Calculated properties

Crystal & Space group & System & Theory & Mean atomic volume [Å³ per atom] \\
\hline
Ge9Si2C5 & Pm & external pressure of 12 GPa & optB88-vdW & 14.2 \\